Computed values

rev-vdW-DF2 run on reaction Al(N(CH3)2)2* → Al(N(CH3)2)* + N(CH3)2* on Al-terminated Ni2Al3(10-11) finished: r(Al···N) of the scissile bond in the transition structure = 2.97 Å, imaginary frequency of the transition state (magnitude, rigid slab) = 95 1/cm, q_ads(TS), net Bader charge = -1.26 e, change in forward activation energy on including zero-point energy = -0.09 eV
RPBE at r2SCAN's lattice run on β-gallium sesquioxide (C2/m), Mg–Si complex (Mg_Ga–Si_Ga), charge 0, at a 6-fold site of Ga and a 4-fold site of Ga, C1 symmetry finished: average distance between the defect Si atom and 4 neighboring O atoms = 1.655 Å
hybrid DFT (HSE06) run on α-quartz GeO2 (P3121), Al on Ge's site next to Si on Ge's site, charge 0, spin 1/2, about C1 symmetry, nucleus: O with 1 Al at 1.72 Å and 1 Ge at 1.72 Å, 2.68 Å from the atom with the most spin (remark: HSE06, which gave the structure, may spread the hole too far) finished: l = 1 component of the spin population in the atom's PAW sphere = 0.103 electrons
PBEsol on r2SCAN+rVV10 geometries run on perovskite BaTiO3 with 1 Bi_Ba and 1 Na_Ba substitutions in 8 formula units, lowest arrangement found, stress-free, space group Cm, pseudocubic axes a ≤ b ≤ c (remark: this method missed its lab check; functionals give different space groups) finished: ion-clamped dielectric constant in the a direction = 6.21, ε∞ (E ∥ b) = 6.21, high-frequency dielectric constant along c = 5.45
r2SCAN+rVV10 run on (101) surface of α-cristobalite SiO2 with 4.9 Q³ silanols/nm², gain peak (mostly the O-H stretch of weakly hydrogen-bonded OH bonded to Si; the higher in wavenumber of 2 such) in the infrared difference spectrum (after less before, reacting groups only, field normal to the surface, 20 cm-1 line width) of the step O-H* + HfCp2Me2 → O-Hf(C5H5)2Me* + CH4, 1.6 nm² cell (remark: such values missed their lab check in r2SCAN+rVV10; the product may have lower forms) finished: ω_harm = 3727 1/cm
PBEsol ΔSCF on r2SCAN geometries run on monoclinic hafnium(IV) oxide (P21/c), S–Cu complex (S_O–Cu_i), charge -1, on the O site with 3 Hf at 2.04 to 2.14 Å, atom: Cu with 3 O at 1.97 to 2.42 Å, 1 S at 2.49 Å and 5 Hf at 2.63 to 2.84 Å, part of the defect (remark: such values missed their lab check, which had only other elements) finished: Cu 2p BE shift referenced to the copper-on-hafnium defect with charge -3 = 2.48 eV
DD-PBE0 on HSE06 geometries run on diamond-cubic Ge (Fd-3m), interstitial Ti, at the measured lattice, charge +1, spin 3/2, about Td symmetry, nucleus: Ge with 4 Ge at 2.45 Å, 8.49 Å from the atom with the most spin, mean of 12 alike finished: integrated spin magnetization in the atom's Voronoi volume = 0.002 electrons
BEEF-vdW on rescaled rev-vdW-DF2 geometries run on interstitial O atom beneath the RuAl(100) surface with Al termination, the most weakly bound atom of an adsorbed layer of 5.6 O atoms/nm² (4 per cell), with the others left on the surface, most stable site 2.15 to 4.3 Å deep (remark: the same calculation in rev-vdW-DF2 missed its lab check on pure metals) finished: energy referenced to oxygen adsorbed on the surface = 2.76 eV